Task: estimate the PET-OMat-S (machine-learned potential) result for ZrTiSi2 [No. 31] ((010) plane strained biaxially by -1%).
Answer: E_strained − E_unstrained 2.876 meV/atom and direction-averaged in-plane stress σ_ip (positive for tension) -2.737 GPa